First-principles data

* SrO-terminated tetragonal SrTiO₃(001), initially bare, with 0.8 O per nm² each replaced by 2 F, reaction O(surface) + 2 HF(g) → 2 F(surface) + H2O(g), 1.21 nm² cell: r2SCAN+rVV10 (remark: not checked against measurements) avg. reaction energy, zero to current coverage -2.74 eV
* Cl-adsorbed ZrN(100) (θ = 9.5 Cl/nm², initially adsorbate-free surface), reaction Cl(g) → Cl(surface), 0.84 nm² cell: r2SCAN+rVV10 (remark: not checked against measurements) avg. reaction energy, zero to current coverage -4.26 eV
* initially clean α-Al₂O₃(11̄02) surface with 1.6 O atoms per nm² each replaced by 2 Br, reaction O(surface) + Br2(g) → 2 Br(surface) + 1/2 O2(g), 1.22 nm² cell: RPBE//r2SCAN+rVV10 (remark: not checked against measurements; a rebuilt layer, which a real surface needn't reach) avg. reaction energy, zero to current coverage 0.40 eV
* HF/GeO₂(110) (rutile, 1.9 molecules nm⁻² adsorbed on the clean surface), reaction HF(g) → HF(surface, split or whole), 1.07 nm² cell: RPBE//r2SCAN+rVV10 (remark: not checked against measurements; sensitive to the slab's thickness) avg. reaction energy, zero to current coverage -1.09 eV, mean reaction energy between 0.9 nm⁻² and this coverage -1.08 eV
* GaN(10-10), with one OH on each top Ga and one H on each top N, after replacing 1.0 OH per nm² by Br, reaction OH(surface) + 1/2 Br2(g) → Br(surface) + 1/2 O2(g) + 1/2 H2(g), 0.99 nm² cell: r2SCAN+rVV10 (remark: not checked against measurements) avg. reaction energy, zero to current coverage 1.27 eV
* initially clean α-MoO₃(010) surface with 5.4 O atoms per nm² each replaced by 2 F, reaction O(surface) + 2 HF(g) → 2 F(surface) + H2O(g), 1.29 nm² cell: r2SCAN+rVV10 (remark: not checked against measurements; a rebuilt layer, which a real surface needn't reach; the slab may be too thin) mean reaction energy between 3.1 nm⁻² and this coverage -0.50 eV
* initially bare Si(100), with buckled dimers (p(2×2)), after adsorbing 6.8 S per nm², reaction S(g) → S(surface), 1.18 nm² cell: HSE06//r2SCAN+rVV10 (remark: r2SCAN+rVV10 missed its lab check on metals; a rebuilt layer, which a real surface needn't reach) avg. reaction energy, zero to current coverage -4.67 eV
* initially clean Rh(100) after adsorption of 10.5 Cl atoms per nm², reaction 1/2 Cl2(g) → Cl(surface), 1.15 nm² cell: rev-vdW-DF2//r2SCAN+rVV10 (remark: r2SCAN+rVV10 missed its lab check; r2SCAN+rVV10's magnetism here may be an artefact) avg. reaction energy, zero to current coverage -1.75 eV, mean reaction energy between 7.0 nm⁻² and this coverage -1.01 eV
* AlN(10-10), with one OH on each top Al and one H on each top N, after replacing 4.3 OH per nm² by Br, reaction OH(surface) + 1/2 Br2(g) → Br(surface) + 1/2 O2(g) + 1/2 H2(g), 0.93 nm² cell: RPBE//r2SCAN+rVV10 (remark: not checked against measurements; the starting surface has a lower form) avg. reaction energy, zero to current coverage 2.00 eV
* hexagonal La₂O₃(0001) + 7.5 HCl/nm² (adsorbed on the bare surface), reaction HCl(g) → HCl(surface, split or whole), 1.20 nm² cell: RPBE//r2SCAN+rVV10 (remark: not checked against measurements; a rebuilt layer, which a real surface needn't reach) avg. reaction energy, zero to current coverage -1.64 eV, mean reaction energy between 5.8 nm⁻² and this coverage -2.43 eV
* initially clean Mo(211) after adsorption of 2.1 S atoms per nm², reaction H2S(g) → S(surface) + H2(g), 0.97 nm² cell: RPBE//r2SCAN+rVV10 (remark: r2SCAN+rVV10 missed its lab check; r2SCAN+rVV10's magnetism here may be an artefact) avg. reaction energy, zero to current coverage -2.30 eV
* initially clean Au(111) after adsorption of 6.9 O atoms per nm², reaction 1/2 O2(g) → O(surface), 0.87 nm² cell: RPBE//r2SCAN+rVV10 (remark: r2SCAN+rVV10 missed its lab check; a rebuilt layer, which a real surface needn't reach) avg. reaction energy, zero to current coverage 0.25 eV, mean reaction energy between 4.6 nm⁻² and this coverage 0.01 eV
* F-adsorbed GaAs(110) (θ = 3.0 F/nm², initially adsorbate-free surface), reaction 1/2 F2(g) → F(surface), 1.35 nm² cell: RPBE//r2SCAN+rVV10 (remark: r2SCAN+rVV10 missed its lab check on metals; a rebuilt layer, which a real surface needn't reach) avg. reaction energy, zero to current coverage -3.23 eV, mean reaction energy between 1.5 nm⁻² and this coverage -3.60 eV
* Ge(100)-(2×1), with one H on each dimer atom, after replacing 1.6 H per nm² by F, reaction H(surface) + HF(g) → F(surface) + H2(g), 1.28 nm² cell: HSE06//r2SCAN+rVV10 (remark: r2SCAN+rVV10 missed its lab check on metals) avg. reaction energy, zero to current coverage -0.20 eV, mean reaction energy between 0.8 nm⁻² and this coverage -0.19 eV
* initially clean Ta(110) after adsorption of 6.5 O atoms per nm², reaction H2O(g) → O(surface) + H2(g), 0.92 nm² cell: RPBE//r2SCAN+rVV10 (remark: r2SCAN+rVV10 missed its lab check) avg. reaction energy, zero to current coverage -2.17 eV
* initially bare CoSi2(111), ending in a Si-Co-Si trilayer, after adsorbing 0.9 Br per nm², reaction 1/2 Br2(g) → Br(surface), 1.10 nm² cell: RPBE//r2SCAN+rVV10 (remark: not checked against measurements) avg. reaction energy, zero to current coverage -1.23 eV
* 4H-SiC(112̄0) with 14.9 O per nm² adsorbed onto the initially bare surface, reaction O(g) → O(surface), 1.07 nm² cell: rev-vdW-DF2//r2SCAN+rVV10 (remark: r2SCAN+rVV10 missed its lab check on metals; a lower structure may exist; a rebuilt layer, which a real surface needn't reach) avg. reaction energy, zero to current coverage -6.93 eV
* initially clean W(110) after adsorption of 10.6 I atoms per nm², reaction HI(g) → I(surface) + 1/2 H2(g), 0.85 nm² cell: RPBE//r2SCAN+rVV10 (remark: r2SCAN+rVV10 missed its lab check; a rebuilt layer, which a real surface needn't reach) avg. reaction energy, zero to current coverage -0.68 eV
* diamond(111), with one H on each top C atom, after adsorbing 6.8 HF per nm², reaction HF(g) → HF(surface, split or whole), 0.88 nm² cell: HSE06//r2SCAN+rVV10 (remark: r2SCAN+rVV10 missed its lab check on metals; a rebuilt layer, which a real surface needn't reach) avg. reaction energy, zero to current coverage 0.20 eV, mean reaction energy between 4.6 nm⁻² and this coverage -0.37 eV
* initially bare Nb(110), after adsorbing 19.6 F per nm², reaction HF(g) → F(surface) + 1/2 H2(g), 0.92 nm² cell: r2SCAN+rVV10 (remark: this method missed its lab check; a rebuilt layer, which a real surface needn't reach) avg. reaction energy, zero to current coverage -1.85 eV
* initially bare m-HfO₂(1̄11) after adsorption of 6.9 HBr/nm², reaction HBr(g) → HBr(surface, split or whole), 1.31 nm² cell: HSE06//r2SCAN+rVV10 (remark: not checked against measurements; a rebuilt layer, which a real surface needn't reach) mean reaction energy between 5.3 nm⁻² and this coverage -0.21 eV
* initially bare cubic TaN(100), after adsorbing 10.4 O per nm², reaction H2O(g) → O(surface) + H2(g), 0.77 nm² cell: RPBE//r2SCAN+rVV10 (remark: not checked against measurements; a lower structure may exist; a rebuilt layer, which a real surface needn't reach; r2SCAN+rVV10's magnetism here may be an artefact; the slab may be too thin; the starting surface has a lower form) avg. reaction energy, zero to current coverage -1.61 eV
* initially clean Ru(101̄0) after adsorption of 6.5 F atoms per nm², reaction 1/2 F2(g) → F(surface), 0.92 nm² cell: RPBE//r2SCAN+rVV10 (remark: r2SCAN+rVV10 missed its lab check; its electronic state is in doubt; r2SCAN+rVV10's magnetism here may be an artefact) avg. reaction energy, zero to current coverage -2.92 eV, mean reaction energy between 4.4 nm⁻² and this coverage -2.64 eV
* initially clean Ag(100) after adsorption of 0.8 O atoms per nm², reaction H2O(g) → O(surface) + H2(g), 1.33 nm² cell: r2SCAN+rVV10 (remark: this method missed its lab check) avg. reaction energy, zero to current coverage 1.47 eV
* β-phase Si₃N₄(101̄0) with 4.5 nm⁻² NH₂ and 4.5 nm⁻² NH, with 1.5 nm⁻² NH₂ exchanged for F, reaction NH2(surface) + HF(g) → F(surface) + NH3(g), 1.32 nm² cell: HSE06//r2SCAN+rVV10 (remark: not checked against measurements) avg. reaction energy, zero to current coverage -1.15 eV, mean reaction energy between 0.8 nm⁻² and this coverage -1.14 eV
* HF-covered buckled-dimer Si₀.₅Ge₀.₅(100)-p(2×2) (6.5 HF per nm², starting from the bare surface), reaction HF(g) → HF(surface, split or whole), 1.23 nm² cell: RPBE//r2SCAN+rVV10 (remark: r2SCAN+rVV10 missed its lab check on metals; a rebuilt layer, which a real surface needn't reach; one random arrangement of the alloy) avg. reaction energy, zero to current coverage -1.66 eV, mean reaction energy between 4.9 nm⁻² and this coverage -1.21 eV
* (101) surface of α-cristobalite SiO₂ at an initial F coverage of 4.9 nm⁻², after substitution of 2 F for each of 2.5 O atoms per nm², reaction O(surface) + 2 HF(g) → 2 F(surface) + H2O(g), 1.63 nm² cell: rev-vdW-DF2//r2SCAN+rVV10 (remark: not checked against measurements) mean reaction energy between 1.8 nm⁻² and this coverage -0.85 eV
* rearranged form of bare C54-TiSi2(001), after adsorbing 15.3 S per nm², reaction 1/2 S2(g) → S(surface), 1.57 nm² cell: RPBE//r2SCAN+rVV10 (remark: not checked against measurements; a rebuilt layer, which a real surface needn't reach) avg. reaction energy, zero to current coverage -1.56 eV, mean reaction energy between 11.5 nm⁻² and this coverage -1.27 eV
* initially bare Al(100), after adsorbing 12.6 I per nm², reaction HI(g) → I(surface) + 1/2 H2(g), 1.27 nm² cell: rev-vdW-DF2//r2SCAN+rVV10 (remark: r2SCAN+rVV10 missed its lab check; a lower structure may exist; a rebuilt layer, which a real surface needn't reach) avg. reaction energy, zero to current coverage -1.19 eV
* initially clean NiSi(010) (Pnma setting, b the shortest axis) after adsorption of 10.6 N/nm², reaction N(g) → N(surface), 1.13 nm² cell: RPBE//r2SCAN+rVV10 (remark: not checked against measurements; a rebuilt layer, which a real surface needn't reach; the starting surface has a lower form) avg. reaction energy, zero to current coverage -5.34 eV
* I-adsorbed TiN(100) (θ = 2.8 I/nm², initially adsorbate-free surface), reaction 1/2 I2(g) → I(surface), 0.71 nm² cell: rev-vdW-DF2//r2SCAN+rVV10 (remark: not checked against measurements) avg. reaction energy, zero to current coverage -1.68 eV, mean reaction energy between 1.4 nm⁻² and this coverage -1.55 eV
* initially clean Ir(111) after adsorption of 23.6 H atoms per nm², reaction 1/2 H2(g) → H(surface), 0.76 nm² cell: r2SCAN+rVV10 (remark: this method missed its lab check) mean reaction energy between 15.7 nm⁻² and this coverage -0.11 eV